DFT results

Crystal & Symmetry & System & Functional & Remark & Result & experiment \\
\hline
Sc$_2$Hf$_3$N$_4$ & C2/m & - & r2SCAN, with independent particles & - & film extinction coefficient at 365 nm 1.62; Re(ñ) of the film at 365 nm 1.50 & - \\
RbMnIO$_6$ & P312 & temperature: 300, mass of: Rb, mass: 39.1 & Boltzmann equation in r2SCAN+U, with Rb's mass set to 39.1 & without scattering by spins & r2SCAN+U Boltzmann-transport lattice thermal conductivity κ$_{lat}$ at 300 K, averaged over x, y and z, with the mass of one element artificially changed 7.79 W/m·K; phonon thermal conductivity κ$_{ph}$ in the best heat-conducting direction at 300 K with the mass of one atomic species altered (Boltzmann transport, r2SCAN with a Hubbard U correction) 10.88 W/m·K; lattice thermal conductivity along the least conductive direction at 300 K (BTE, r2SCAN+U, atomic mass of one element modified) 1.59 W/m·K; ratio of highest to lowest directional lattice thermal conductivity at 300 K from the Boltzmann transport equation with r2SCAN+U and a modified atomic mass for one element 6.83; average isotopically pure lattice thermal conductivity at 300 K (BTE, r2SCAN+U, atomic mass of one element modified) 7.82 W/m·K; r²SCAN+U phonon BTE thermal conductivity in the a direction at 300 K with a modified mass for one atomic species 10.88 W/m·K & - \\
Ag$_3$AsSe$_4$ & Pmn2$_1$ & - & an optimally tuned hybrid with spin-orbit coupling & - & calculated E$_g$ 1.02 eV & - \\
NbV2O6 & P1 & - & r2SCAN+U & without scattering by spins & a-axis lattice thermal conductivity κ$_{lat}$ at 300 K (r2SCAN+U, phonon BTE) 9.60 W/m·K; b-axis lattice thermal conductivity κ$_l$ at T = 300 K from Boltzmann transport theory at the r²SCAN+U level 8.27 W/m·K; r²SCAN+U Boltzmann transport lattice thermal conductivity κ$_{lat}$ along [001] at 300 K 9.09 W/m·K; largest principal value of the r2SCAN+U BTE lattice thermal conductivity tensor at 300 K 9.64 W/m·K; average lattice thermal conductivity of the isotopically pure crystal at 300 K (BTE, r2SCAN+U) 8.85 W/m·K & - \\
CsLaTe$_2$ & R$\bar{3}$m & (10$\bar{1}$1)-oriented surface & r2SCAN+rVV10 & - & γ$_{surf}$ 0.47 J m⁻² & - \\
LiBa$_2$Cu & P6$_3$/mmc & - & phonons alone in r2SCAN, at 300 K & relaxed again to a volume 8% larger than its try's & r2SCAN electron mean free path at 300 K, including any spin-orbit correction 8.3 nm; resistivity due to electron-phonon scattering at 300 K 63.10 μΩ cm & - \\
GaAlSb2 & R3m & (11-20) surface & r2SCAN & - & ionization potential (IP) 4.89 eV & - \\
AgCdInSe$_3$ & Cm & - & r2SCAN & - & net magnetization 0.00 μ_B/atom & - \\
cubic cadmium selenide & F$\bar{4}$3m & temperature: 300 & HSE06 & - & κ$_L$ along c at 300 K (HSE06, phonon BTE) 10.19 W/m·K & CdSe (hexagonal, P63mc): thermal conductivity 6.9 W/(m K) (single crystal, along c) \\
AgHg$_2$AlSe$_4$ & I$\bar{4}$2m & (001)-oriented surface & r2SCAN & - & γ$_{surf}$ 0.13 J m⁻² & - \\
Zr5Sn3 & P63/mcm & - & PBEsol & - & net magnetization 0.00 μ_B/atom & - \\
Al$_2$SiTe & Pna2$_1$ & - & r2SCAN+rVV10 & - & volume per atom 26.2 Å3/atom & - \\
InGeSe$_3$ & P$\bar{3}$1m & - & QSGW with the vertex & - & quasiparticle band gap from QSGW including vertex corrections 1.87 eV; lowest direct QP bandgap (QSGW incl. vertex correction) 2.16 eV & - \\
lutetium molybdate & Pbcn & - & HSE06, of the electrons alone, at long wavelengths & - & n$_{max}$ − n$_{min}$ 0.019; optical refractive index 1.647 & - \\
Cu$_{12}$Al$_3$Si & P4/mmm & (101)-oriented surface & r2SCAN & - & γ$_{surf}$ 1.43 J m⁻² & - \\
ordered GaSe$_{0.75}$S$_{0.25}$ & P2$_1$/m & temperature: 600, bands: hse06, carriers: holes, doping: 19 & phonons at Γ and the response to a field (r2SCAN+rVV10) & - & total (electronic + ionic) dielectric constant passed to AMSET 8.6; effective energy of the polar optical phonons 34 meV & - \\
BaPdGe$_2$ & Cmcm & (111)-oriented surface & r2SCAN & - & WF 3.27 eV & - \\
CuGa$_2$AsTe$_2$ & I$\bar{4}$m2 & (001)-oriented surface & r2SCAN & - & γ$_{surf}$ 0.40 J m⁻² & - \\
Zn2SeS & R3m & - & r2SCAN & - & modulus of rigidity (G) 33 GPa; E-modulus 85 GPa & - \\
SrCa$_2$P$_2$ & P$\bar{3}$m1 & - & r2SCAN & - & formation energy from the elements -1.35 eV per atom & - \\
Ho$_2$SBr$_2$ & R$\bar{3}$m & - & rev-vdW-DF2 & 4f levels left out & calculated E$_g$ 0.00 eV & - \\
CaAs$_2$O$_6$ & P6$_3$/mcm & - & r2SCAN & - & lattice contribution to the thermal conductivity at 300 K, maximized over direction (Boltzmann equation, r2SCAN functional) 23.85 W/m·K & - \\
B1 indium nitride & - & - & r2SCAN & - & bulk modulus B 186 GPa & bulk modulus 170 GPa (rocksalt) \\
RbKSn$_2$O$_3$ & R$\bar{3}$m & - & an optimally tuned hybrid with spin-orbit coupling & - & calculated E$_g$ 2.35 eV & - \\
SrCuV$_2$O$_7$ & Pnma & - & r2SCAN+U & the magnetic order is undecided & net magnetization 0.09 μ_B/atom & - \\
Mg$_2$VO$_4$ & I4$_1$/amd & - & HSE06 & - & calculated E$_g$ 2.36 eV & - \\
Zn3MnS4 & P3m1 & - & r2SCAN & - & modulus of rigidity (G) 30 GPa; E-modulus 78 GPa & - \\
Ca8Ni & Fm-3m & (111) surface, no spin & r2SCAN & - & WF 2.94 eV & - \\
Pt$_2$GeO$_6$ & Pnnm & - & r2SCAN & - & volume per atom 10.6 Å3/atom & - \\
TiTa$_2$Mo & F$\bar{4}$3m & - & r2SCAN & - & hyperbolic bandwidth 0.00 eV; chroma 5; lightness index L* 73.4; red–green coordinate a* 3; colour coordinate b* -4; smallest eigenvalue of the plasma frequency tensor 7.64 eV & - \\
Cu$_2$ZnGeTe$_2$S$_2$ & C2 & - & r2SCAN & - & volume per atom 22.5 Å3/atom & - \\
Pd$_4$Cu$_3$Al$_2$ & P$\bar{3}$m1 & (01$\bar{1}$2)-oriented surface & r2SCAN & - & WF 4.61 eV & - \\